Simulation summary

We ran r²SCAN-D4//ωB97X-D3(BJ) on gaseous MoF5(NiPr2) (name: (diisopropylamido)pentafluoromolybdenum) (remark: not checked against measurements; the ion is at best metastable) and found that its ionization energy (adiabatic) is 8.79 eV.

We ran r²SCAN-D4//ωB97X-D3(BJ) on gaseous BCl2(NiPr2) (name: dichloro(diisopropylamino)borane) (remark: not checked against measurements) and found that its ionization energy (adiabatic) is 8.24 eV.

When gaseous CoF(iPr-amd) (name: (N,N'-diisopropylacetamidinato)fluorocobalt) is calculated with r²SCAN-D4//ωB97X-D3(BJ) (remark: not checked against measurements; a ground state's spin is unsure), the ionization energy (adiabatic) is 7.33 eV.

We ran CCSD(T)//ωB97X-D3(BJ) on gaseous SiMe2(OEt)2 (name: diethoxydimethylsilane) (remark: not checked against measurements) and found that its ionization energy (adiabatic) is 9.23 eV.

When gaseous BMe2(NC4H8) (name: dimethyl(pyrrolidino)borane) is calculated with B2GP-PLYP-D3(BJ)//ωB97X-D3(BJ) (remark: not checked against measurements), the ionization energy (adiabatic) is 8.17 eV.

When gaseous GeCl3(NiPr2) (name: trichloro(diisopropylamino)germane) is calculated with B2GP-PLYP-D3(BJ)//ωB97X-D3(BJ) (remark: not checked against measurements; the ion is at best metastable), the ionization energy (adiabatic) is 8.09 eV.